Computed values

4H-SiC in P63mc, Cl on C's site next to interstitial C
functional: r2SCAN meta-GGA
remark: Cl_C–C_i(0) has rearranged away from the named sites
binding energy (positive if they attract) (Cl_C(0) + C_i(0) → Cl_C–C_i(0)): 3.66 eV